Simulation summary

Ge-I, divacancy (V2), ground-state structure at each charge state q | DFT-HSE06 (remark: the spin is unsure) | ε(−3/−2) − Ev: 0.63 eV | pressure coefficient of the (-2/-3) transition level relative to the valence band maximum: 7 meV/GPa | pressure dependence of the (-2/-3) level depth below EC, d(EC − ET)/dP: 43 meV/GPa